compound; case; theory; remark; result
hexagonal boron nitride; complex of N-site C and N-site O (C_N–O_N), at the measured lattice, charge +1, spin 1/2, about Cs symmetry, nucleus: B with 2 N at 1.43 Å and 1 C at 1.52 Å, 1.52 Å from the atom with the most spin; r²SCAN on HSE06 geometries; -; "e²qQ/h for ¹¹B 4.13 MHz; net unpaired spin inside the atomic Voronoi polyhedron 0.018 electrons"
4H-carborundum; complex of Si-site As and C-site B (As_Si–B_C), 4H polytype, charge +1, spin 1/2, on the quasi-cubic site of C and the quasi-cubic site of Si, about C1 symmetry, nucleus: B with 3 Si at 1.93 to 2.00 Å and 1 As at 1.94 Å, part of the defect and with the most spin; r²SCAN on HSE06 geometries; probably depends on the cell's size; "e²qQ/h for ¹¹B -1.42 MHz; net unpaired spin inside the atomic Voronoi polyhedron 0.246 electrons"
gallium mononitride; complex of Ga-site B and Ga-site Cd (B_Ga–Cd_Ga), charge 0, spin 1/2, about C1 symmetry, nucleus: B with 4 N at 1.61 to 1.67 Å, part of the defect, 1.61 Å from the atom with the most spin; PBEsol on HSE06 geometries; the sign means little, as η is near 1; e²qQ/h for ¹¹B -0.23 MHz